Simulation summary

LDA on r²SCAN+rVV10 geometries gives a free-standing (101) film of 6 cation layers cut from tetragonal (P42/nmc) HfO2 (indexed on a 3.6 × 3.6 × 5.2 Å cell, bare, doped with 2 Sc for Hf and 1 O vacancy per 45 Å² cell, dopants in the outermost cation layer) (remark: not checked against measurements; includes the doped film's leaving its phase) a solution energy (taking up bixbyite Sc2O3 and giving off monoclinic HfO2) of -0.411 eV per Sc and a change on doping in the vacuum-level step (face near the dopants minus far face) of 1.75 eV.